Computed values

r2SCAN+rVV10 with HSE06 band edges gives the Rh(001)/MgO(001) interface an electron barrier of 3.67 eV. HSE06 with r2SCAN's spin-orbit shift predicts that a HfSe₂/SiH van der Waals heterostructure has a computed lower sheet's gap of 2.91 eV and a computed upper sheet's gap of 1.13 eV. r2SCAN+rVV10 predicts that tetragonal InPS₄(100) on top of tetragonal MgF₂(100), lattice match 2 has a work of separation of 0.165 J/m², a shortest distance across of 2.61 Å and an interface dipole of -0.607 eV. r2SCAN predicts that manganese tantalum nitride (MnTaN) (P4/nmm) has a net moment of 0.00 μB/atom. r2SCAN+rVV10 predicts that trigonal MgBr₂(0001) on top of hexagonal LaSeF(101̄2), lattice match 2 has a work of separation of 0.280 J/m², a shortest distance across of 2.98 Å and an interface dipole of -0.304 eV. r2SCAN gives Y2IrTaO7 (Imma) a density of 8.16 g/cm³, an energy above competing phases of 93 meV/atom and a cohesive energy of 6.86 eV/atom. r2SCAN+rVV10 gives SiO₂(101) [P4₁2₁2] on top of tetragonal AgGaS₂(110) a work of separation of 1.75 J/m², a shortest distance across of 1.82 Å and an interface dipole of 1.78 eV. r2SCAN+rVV10 with HSE06 band edges predicts that Fm-3m NaI(100) on P213 FeSi(100) has a valence offset (film less substrate) of -1.77 eV and a conduction offset (film less substrate) of 1.24 eV. r2SCAN+rVV10 predicts that cubic FeRh(110) on top of hexagonal MoSe₂(0001) (remark: this method failed a lab check: work of separation) has a work of separation of 1.04 J/m². r2SCAN+rVV10 predicts that the Bi(0001)/MoN(101̄1) interface has a work of separation of 1.25 J/m², a contact angle of 0 degrees and a spacing of 2.39 Å. r2SCAN+rVV10 with HSE06 band edges gives the cubic KBr(100)/trigonal CaCd₂Sb₂(101̄1) interface a valence offset (film less substrate) of -3.84 eV and a conduction offset (film less substrate) of 1.10 eV. r2SCAN+rVV10 gives tetragonal TiSb₂(110) on top of orthorhombic Fe₃C(110) a work of separation of 2.62 J/m², a shortest distance across of 2.10 Å and a contact potential of 0.209 eV. r2SCAN+rVV10 with HSE06 band edges predicts that the hexagonal BeO(101̄0)/L-Mg₂NF(101) interface, lattice match 2 has a valence offset (film less substrate) of -2.66 eV and a conduction offset (film less substrate) of 3.27 eV. r2SCAN+rVV10 gives monoclinic Y₂SiO₅(201̄) on top of hexagonal MoSe₂(0001) a work of separation of 0.382 J/m², a shortest distance across of 2.72 Å and an interface dipole of 0.102 eV. r2SCAN+rVV10 predicts that tungsten oxide (W₅O₁₂) (Aem2) (partner: Pd(001)) has a work of adhesion to Pd(001) by r2SCAN+rVV10 of 1.01 J/m². r2SCAN+rVV10 predicts that C2/c BiVO4(010) on Cmc21 K2S3(010) has a work of separation of 0.610 J/m², a shortest distance across of 2.63 Å and an interface dipole of 0.908 eV. r2SCAN+rVV10 gives tetragonal LaOCl(001) on top of cubic GaAs(110), lattice match 2 a work of separation of 0.182 J/m², a shortest distance across of 3.44 Å and an interface dipole of 0.0663 eV. r2SCAN+rVV10 predicts that α-Al(111) on top of cubic BAs(110) (remark: this method failed a lab check: work of separation) has a work of separation of 1.29 J/m². r2SCAN+rVV10 predicts that hexagonal NbN(101̄0) on top of cubic Li₂Se(110) (remark: this method failed a lab check: work of separation) has a work of separation of 0.659 J/m². r2SCAN+rVV10 gives tetragonal BiOCl(001) on top of orthorhombic Sb₂S₃(100) a work of separation of 0.224 J/m², a shortest distance across of 3.36 Å and an interface dipole of -0.0808 eV. r2SCAN+rVV10 with HSE06 band edges gives Fm-3m MgO(100) on Pnma LaYO3(001), fit 2 a valence offset (film less substrate) of 0.0599 eV and a conduction offset (film less substrate) of 0.397 eV. r2SCAN+rVV10 predicts that cubic NbC(100) on top of cubic GaN(100) (remark: this method failed a lab check: work of separation) has a work of separation of 3.06 J/m². r2SCAN+rVV10 with HSE06 band edges gives the cubic Lu₂Ti₂O₇(110)/cubic ZnSe(110) interface a valence offset (film less substrate) of -2.33 eV and a conduction offset (film less substrate) of -0.398 eV. r2SCAN gives the (310) surface plane of hafnium tantalum oxide (Hf₃TaO) (Pm3̄m) a surface energy of 2.21 J/m2. derived from HSE06 and from an estimate of the branch point (r2SCAN) gives PbGe₁₅O₃₂ (Cmmm) a shifted height of the branch point above the conduction-band bottom of 0.01 eV. r2SCAN with hybrid band edges predicts that a-Zr₀.₆Ca₀.₄O₀.₉₇N₀.₄₂ in contact with 4H-SiC (remark: a learned potential made the glass; this method failed a lab check: barrier for electrons) has an electron barrier of 0.107 eV. r2SCAN+rVV10 gives bilayer Zr2PS2 a normal stiffness of 62.1 GPa/nm, a shear stiffness of 16.7 GPa/nm and a gap between the layers' outermost nuclei of 2.94 Å. r2SCAN+rVV10 gives Pnma Cr3C2(001) on P42/mnm GeO2(100), fit 3 a shortest distance across of 1.64 Å and an interface dipole of -1.19 eV. r2SCAN+rVV10 gives tetragonal Nb₃Si(100) on top of cubic antiperovskite Sr₃BiN(100) a shortest distance across of 1.88 Å and an interface dipole of 2.06 eV. r2SCAN+rVV10 predicts that cubic CaF₂(110) on top of orthorhombic La₂TiO₅(001) has a work of separation of 1.66 J/m², a shortest distance across of 2.06 Å and an interface dipole of -0.0143 eV. r2SCAN+rVV10 predicts that tetragonal AlGaAs₂(100) [zincblende (110)] on top of tetragonal BaTiO₃(110) has a work of separation of 1.69 J/m², a shortest distance across of 1.80 Å and an interface dipole of 1.75 eV. r2SCAN+rVV10 with HSE06 band edges predicts that the trigonal MgBr₂(0001)/hexagonal TlInS₂(0001) interface has a valence offset (film less substrate) of -3.81 eV and a conduction offset (film less substrate) of 0.865 eV.